DFT results

Task: estimate the r²SCAN result for Au diffusion along the Σ5 (310)[001] symmetric tilt grain boundary in fcc Rh (remark: this method missed its lab check).
Answer: Au_Rh–V_Rh pair migration barrier along [001] 1.35 eV and Au_Rh–V_Rh pair migration barrier along [1-30] 1.35 eV